DFT results

Task: estimate the rev-vdW-DF2 result for CHCHCCCHO(ads) → CCCHO(ads) + C$_{2}$H$_{2}$(ads) on Mo(321) (remark: this method missed its lab check).
Answer: forward activation barrier from the adsorbed reactant 0.59 eV

Task: estimate the r2SCAN meta-GGA result for the vacancy–W complex (Vac$_\text{Hf}$–W$_\text{Hf}$) in monoclinic HfO$_{2}$ (charge -2).
Answer: O Bader charge averaged over 2 atoms located 3.2 Å from the center of the defect -1.31 e, net Bader charge of one oxygen atom located 3.4 Å from the centre of the defect -1.32 e, net Bader charge of one oxygen atom located 3.5 Å from the centre of the defect -1.27 e, net Bader charge of one hafnium atom located 3.6 Å from the centre of the defect 2.59 e, net Bader charge of one oxygen atom located 3.8 Å from the centre of the defect -1.32 e and net Bader charge of one oxygen atom located 4.0 Å from the centre of the defect -1.29 e

Q: What does rev-vdW-DF2//r2SCAN+rVV10 give for the reaction Al(OCH3)* + F* + Si(CH3)3(OCH3)(g) → Al(OCH3)2* + SiF(CH3)3(g) at a top Al atom (originally bonded to 4 F and 2 O) on amorphous-state AlOF (in a rebuilt form of the surface, 1.39 nm² cell) (remark: not checked against measurements; one site of one small amorphous model)?
A: The reaction energy of ligand uptake is -0.54 eV.

Q: What does ωB97M-V/SMD//B3LYP-D4 give for the aqueous oxidation of the Ga-P bond of Ga(OH)2(H2O)-PH2 (a cluster model of GaP) by H2O2 with H3O⁺ (3 further explicit waters, etchant at 1 mol/L, its parts already together, multistep oxidation) (remark: this method missed its lab check; includes the metal's uptake of water; the metal may hold too few waters)?
A: The ΔG(isolated reactants → TS4 with 2 H transfers) at 25 °C is -335.6 kJ mol⁻¹, the Gibbs energy of the fourth intermediate relative to the separated reactants (with the bond whole and a new group other than water on the metal after the oxidant has split, 25 °C) is -347.5 kJ/mol, the ΔG(TS5, Ga-P breaking) at 25 °C relative to separated reactants is -346.7 kJ mol⁻¹ and the ΔG of the product complex vs. separated reactants (25 °C) is -377.0 kJ mol⁻¹.

Q: What does r2SCAN+rVV10 give for the reaction O-[C5H13O2Si]* + HfCl4 → O-HfCl3* + [C5H13O2Si]Cl at a full inhibitor layer of trimethoxy(propyl)silane (bound by Si(nPr)(OMe)3 + H* → SiC5H13O2* + CH4O; 1.6 per nm²), less one molecule per cell, on a-Ta$_{2}$O$_{5}$ slab with 4.7 surface OH per nm² (1.27 nm² cell) (remark: not checked against measurements; one patch of a glass that a learned potential made; the slab has a lower form)?
A: The TS energy relative to separated reactants is 0.56 eV, the E$_{a}$ from the adsorbed state is 2.41 eV, the reaction energy from the separated reactants to the adsorbed products is -1.00 eV and the overall energy change of reaction from isolated reactants to isolated products is 0.05 eV.

Q: What does optB88-vdW//rev-vdW-DF2 give for C2* → 2 C* on the Si-terminated NbSi$_{2}$(10-12) surface (remark: not checked against measurements)?
A: The ΔE$_{r}$ (each adsorbed species calculated separately) is 0.21 eV.

Task: estimate the PBEsol (partly with r2SCAN force constants) + T-matrix result for a Pt-for-Zn substitution (Pt$_\text{Zn}$) in rhombohedral ZnInGaO$_{4}$ in R3m (ordered model, charge +2, 2 unpaired electrons) (remark: not checked against measurements; the defect's scattering is probably a little low; a weak resonance can come from the cell's size; leaves out scattering by the defect's spin or reorientation; the real, disordered material conducts heat much less well).
Answer: resonant frequency of phonon–defect scattering 1.2 THz

Task: estimate the r2SCAN meta-GGA result for the vacancy–N complex (Vac$_\text{C}$–N$_\text{C}$) in 4H-SiC (4H polytype, charge +1, on the C site with 4 Si at 1.89 Å and the C site with 4 Si at 1.88 to 1.90 Å, atom: Si with 2 C at 1.86 to 1.97 Å and 1 N at 1.90 Å, 1.8 Å from the defect).
Answer: net Bader charge on Si in the ground state 1.86 e and Bader charge difference Δq of Si (defective minus pristine crystal) -0.88 e

Q: What does harmonic transition-state theory on rev-vdW-DF2 give for dissociation of adsorbed CH$_{2}$CH into C$_{2}$H$_{2}$* and H* on Si-terminated TaSi$_{2}$(10-12) (remark: this method missed its lab check on barriers)?
A: The log10 k$_{f}$(200 °C) in s⁻¹ is 7.3, the log10 k$_{f}$(300 °C) in s⁻¹ is 8.2, the log10 k$_{f}$(400 °C) in s⁻¹ is 8.9 and the log10 of the reverse reaction rate per site in s⁻¹ at unit coverages and 300 °C is 7.3.

Task: estimate the r2SCAN+rVV10 result for wurtzite Al$_{0.75}$Sc$_{0.25}$N containing 8.33 at.% lanthanum relative to total cations ((0001) film at +2% biaxial strain, one quasi-random Al32Sc12La4N48 cell) (remark: not checked against measurements).
Answer: κ$_{⊥}$ (static, perpendicular to c, fixed strain) 11.12 and static dielectric constant along c at fixed strain 16.00

Task: estimate the DFT (PBEsol) result for W_4 on clean ZrN(100) (lowest form found, unreacted with the surface) (remark: the same calculation in r2SCAN+rVV10 missed its lab check).
Answer: energy released per atom when isolated adatoms aggregate into the cluster (positive if exothermic) 1.96 eV, binding energy of one atom to the rest of the adsorbed cluster, relative to an isolated adatom (positive if bound) 3.56 eV, formation energy per atom relative to the bulk metal 2.39 eV, E$_{bind}$ per atom, free-atom reference (positive = stable) 6.76 eV and dissociation energy into adsorbed 2-atom and 2-atom clusters 3.30 eV

Task: estimate the B2GP-PLYP-D3(BJ)//ωB97X-D3(BJ) result for the gas-phase dissociative ionization e⁻ + SnF4(PMe3) → SnF4 + PMe3⁺ + 2 e⁻ (remark: not checked against measurements).
Answer: thermochemical onset at 0 K 9.17 eV

Task: estimate the scalar-relativistic r2SCAN result for an isolated system of one neutral aluminum atom and one neutral tungsten atom (lowest electronic state found, spin-unrestricted).
Answer: N↑ − N↓ at 0.7 Å separation 1, N↑ − N↓ at 0.8 Å separation 1, N↑ − N↓ at 0.9 Å separation 1, N↑ − N↓ at 1 Å separation 1, N↑ − N↓ at 1.1 Å separation 3 and N↑ − N↓ at 1.2 Å separation 3

Q: What does ωB97M-V without VV10//ωB97X-D3(BJ) give for gaseous Co(SiCl3)(CO)4 (name: tetracarbonyl(trichlorosilyl)cobalt) (remark: not checked against measurements)?
A: The static isotropic electronic polarizability α$_{iso}$ is 22.1 Å3.

Task: estimate the harmonic transition-state theory on RPBE//rev-vdW-DF2 result for CNH$_{2}$(ads) → CNH(ads) + H(ads) on Ni-terminated δ-Ni$_{2}$Si(100) (axes b < a < c).
Answer: log10 k$_{f}$(200 °C) in s⁻¹ 6.0, log10 k$_{f}$(300 °C) in s⁻¹ 7.4, log10 k$_{f}$(400 °C) in s⁻¹ 8.4 and log10 of the reverse reaction rate per site in s⁻¹ at unit coverages and 300 °C 2.6

Task: estimate the r2SCAN+rVV10 result for SiH2Cl2 adsorbed on bare Si0.5Ge0.5(100), with buckled dimers (p(2×2)) (coverage 0.82 per nm², intact) (remark: this method missed its lab check; one random arrangement of the alloy; at best metastable, as a reacted form is lower in r2SCAN+rVV10).
Answer: adsorbate binding energy E$_{b}$ (more negative = stronger binding) -0.45 eV

Task: estimate the CCSD(T)//ωB97X-D3(BJ) result for gaseous InH(OMe) (name: hydrido(methoxo)indium) (remark: not checked against measurements).
Answer: vertical IP 7.85 eV, adiabatic IE 6.97 eV, electron affinity (vertical) 1.41 eV, adiabatic electron affinity (AEA) 1.88 eV and first VDE of the corresponding monoanion 2.18 eV

Q: What does r2SCAN+rVV10 give for antipolar orthorhombic (Pbca) HfO2 with La on 6.25% of the cation sites, Ce on 3.12% of the cation sites and compensating vacancies on 1.56% of the O sites (stress-free, one quasi-random Hf29La2CeO63 cell)?
A: The V/N$_{cation}$ is 33.85 Å3.

Task: estimate the DFT (PBEsol) result for InP in F-43m (under a constant hydrostatic tension of 2 GPa, in tension along [100], other stresses relaxed, stress and strain counted from the hydrostatic state).
Answer: true stress at 30% tensile strain 16.5 GPa, true stress at 32.5% tensile strain 16.8 GPa, true stress at 35% tensile strain 16.8 GPa and true stress at 37.5% tensile strain 16.2 GPa

Q: What does transition-state theory on rev-vdW-DF2//r2SCAN+rVV10 give for the reaction HfCl4 → HfCl3* + Cl* at a full inhibitor layer of butanoic acid (bound by nPrCOOH → C4H7O2* + ½ H2; 6.3 per nm²), less one molecule per cell, on Ru (0001), bare (1.57 nm² cell, gas at 10 Pa) (remark: not checked against measurements; from a constrained structure, not a true saddle; the inhibitors move aside, over an unknown barrier; the top may be a constrained point on the way into the layer; with estimated vibrations)?
A: The E$_{a}$(from adsorbed state, 250 °C) in the Arrhenius rate law is 0.96 eV, the base-10 logarithm of the unimolecular rate constant from the adsorbed state in s⁻¹ at 250 °C is 2.8 and the decadic logarithm of the reaction probability per incident molecule at 250 °C is -11.9.

Q: What does DFT (PBEsol) give for wurtzite Al0.83Sc0.17N with Gd on 4.17% of the cation sites (stress-free, one quasi-random Al38Sc8Gd2N48 cell, lowest unconstrained path found for polarization reversal in 48 formula units) (remark: not checked against measurements)?
A: The polarization switching barrier is 71.0 meV per formula unit.

Q: What does r2SCAN+rVV10 give for a C atom (in a molecule with no bond to the surface; bonded to 3 H and C) of intact adsorbed Si(nPr)(OMe)3 on a-SiO$_{2}$ with CH$_{3}$ bonded to surface Si at 4.1 groups/nm² (coverage 0.69 per nm²) (remark: one small patch, and a learned potential made the glass)?
A: The carbon–hydrogen bond length is 1.09 angstrom, the length of the C–C bond is 1.52 angstrom and the vertical position with respect to the top non-H surface atom prior to adsorption is 1.6 angstrom.

Q: What does r2SCAN + transition-state theory give for V_OH defect (one H inside an O vacancy) in a-In-Ga-Zn-O with In:Ga:Zn = 2:1:3 (mean over sites) (remark: a learned potential made the glass; not checked against measurements; in r2SCAN it would probably ionise first at some sites)?
A: The log10(rate/s⁻¹) at T = 100 °C, metal-bound H hopping to another metal by the lowest-barrier path, charge +1 is -9.5, the log10(rate/s⁻¹) at T = 250 °C, metal-bound H hopping to another metal by the lowest-barrier path, charge +1 is -3.0 and the log10(rate/s⁻¹) at T = 400 °C, metal-bound H hopping to another metal by the lowest-barrier path, charge +1 is 0.6.

Task: estimate the HSE06 on r2SCAN geometries result for an O atom (bonded to 1 In and 3 Zn; to 1 In and 2 Zn without the defect; 2.84 Å from the defect) at an O vacancy holding two H (charge +2; as one H on metal and a hydroxyl; the missing O was bonded to 1 In and 3 Zn; nearest metals Zn at 2.0 Å, Zn at 2.3 Å, Zn at 2.4 Å, In at 2.4 Å and Zn at 3.2 Å) in amorphous In-Zn-O with In:Zn = 1:3 (remark: such values missed their lab check; a learned potential made the glass).
Answer: oxygen-17 quadrupolar coupling C_Q 3.53 MHz

Task: estimate the optB88-vdW//r2SCAN+rVV10 result for bis(ethylcyclopentadienyl)ruthenium adsorbed on a full inhibitor layer of benzenethiol (bound by PhSH → C6H5S* + ½ H2; 5.4 per nm²) on bare Cu(111) (1.48 nm² cell) (remark: not checked against measurements).
Answer: molecular adsorption energy, E(surface + molecule) − E(surface) − E(molecule) -0.82 eV

Q: What does HSE06 (partly with r2SCAN force constants) + T-matrix and Boltzmann transport give for a Zr-for-Zn substitution (Zr$_\text{Zn}$) in zincite (ZnO) (charge +2, no free-carrier scattering, 1e20 defects/cm³) (remark: the same calculation in r2SCAN missed its lab check on dopants that give free carriers; the change in the bonds probably reaches beyond the atoms calculated)?
A: The average mass-only phonon-defect scattering rate at 1.5 THz is 0.16 ns⁻¹, the average mass-only phonon-defect scattering rate at 2 THz is 0.65 ns⁻¹, the average mass-only phonon-defect scattering rate at 3 THz is 9.3 ns⁻¹ and the average mass-only phonon-defect scattering rate at 4 THz is 8.4 ns⁻¹.

Q: What does r2SCAN+rVV10 give for Sr in place of Zn at the 180° domain wall on (21-30) in wurtzite ZnO (an IDB* with a kink every 2½ cells, whose step moves those kinks, charge 0, one defect per 89 Å² of wall) (remark: not checked against measurements)?
A: The defect–domain-wall binding energy (positive = attractive) is 0.141 eV and the abs(ΔE) between the two domains is 0.000 eV.

Q: What does CCSD(T)//PBE0-D3(BJ) give for the gas-phase reaction SnMe3(vinyl) → SnHMe3 + C2H2 (remark: not checked against measurements)?
A: The enthalpy of reaction at 298 K is 155.4 kJ mol⁻¹.

Task: estimate the RPBE on rescaled r2SCAN geometries result for an unsupported (110) film with a thickness of 0.67 nm, made of cubic Rh in Fm-3m (5 atomic layers) (remark: functionals differ widely on its moments).
Answer: largest local magnetic moment on any atom 0.20 Bohr magnetons, lowest signed atom-resolved magnetic moment (positive along the largest moment) 0.02 Bohr magnetons and sum of local magnetic moments per 5-atom cell 0.74 Bohr magnetons

Task: estimate the transition-state theory on r2SCAN+rVV10 (no better than guessing on published processes) result for the initial uptake of tricarbonyl(trimethylenemethane)ruthenium after the inhibitor acetylacetone (enol) (100 Pa; a layer with a one-molecule gap in each cell wherever it stays) on bare Ru(0001) compared with β-Si$_{3}$N$_{4}$(0001) terminated by 6.0 OH and 6.0 NH groups per nm² (precursor at 10 Pa) (remark: this method missed its lab check on sticking probabilities; first steps on ideal surfaces, not a film's selectivity; the limits are for a further step that takes 1 s or no time; the slab has a lower form; this approach missed its lab check on selectivity; uptake on Ru(0001) is rough; uptake on hydroxylated Si3N4 may be too low).
Answer: log₁₀ of uptake rate on Ru(0001) over hydroxylated Si$_{3}$N$_{4}$ (lower limit, 350 °C) 11.4 and upper limit of the base-10 logarithm of the rate of uptake on Ru(0001) relative to that on hydroxylated Si$_{3}$N$_{4}$ at 350 °C 13.8

Q: What does r2SCAN meta-GGA give for an O atom (neighbours Ga at 1.88 Å (which has 4 O), Ga at 1.92 Å (4 O), Ga at 1.98 Å (4 O); 1.92 Å from the defect) at an O vacancy (charge +2; the missing O was bonded to 2 Ga and 2 Zn; nearest metals Ga at 1.8 Å, Ga at 2.4 Å, Zn at 2.5 Å, Zn at 2.8 Å and Zn at 2.8 Å) in amorphous Ga-Zn-O with Ga:Zn = 1:1 (remark: such values missed their lab check; a learned potential made the glass; includes a lasting rearrangement of the glass)?
A: The oxygen-17 quadrupolar coupling C_Q is 6.20 MHz and the electric field gradient asymmetry parameter is 0.28.

Task: estimate the HSE06 hybrid DFT result for an Ag-for-Ti substitution (Ag$_\text{Ti}$) in rutile (TiO$_{2}$) (net spin 1 μB at charge 0 and 0 μB at charge -1, in a metastable form at charge 0) (remark: the spin is unsure; depends on the cell's size; such values missed their lab check).
Answer: emission linewidth at 0 K for electron capture by the 0 charge state 0.54 eV